Computed values

r²SCAN+rVV10 predicts that the reaction O-GaEt2* + H2O2 → O-GaEt(OEt)* + H2O (oxidant's insertion; following O-H* + GaEt3 → O-GaEt2* + C2H6; the grafted Ga is bonded to one O and one OH of the surface) on α-cristobalite SiO2(101) with 4.9 single silanols per nm² (1.63 nm² cell) (remark: the saddle covers only a later part of the step) has a transition-state ν$_{imag}$ (lower bound) of 673 1/cm.